DFT-r2SCAN gives copper silicide (Cu4Si) (I-42m) a V/N of 13.1 Å3/atom.